amorphous In-Ga-Zn-O (In:Ga:Zn = 4:2:3), hydroxyl's O at interstitial H (charge +1) | LAK with a full core hole on r²SCAN geometries (remark: such values missed their lab check; a learned potential made the glass; some sites aren't minima in HSE06; some sites include a lasting rearrangement of the glass) | 1σ spread in the O K-edge centroid shift across 24 sites: 0.23 eV | shift of the intensity-weighted mean energy of the oxygen K-edge absorption from the same atom's defect-free value, averaged across the 6 sites where the absorber is bound to 2 In and 1 Zn: 1.02 eV | centroid shift of the O K-edge X-ray absorption, same atom with versus without the defect, mean over 4 sites bonded to 3 In: 0.92 eV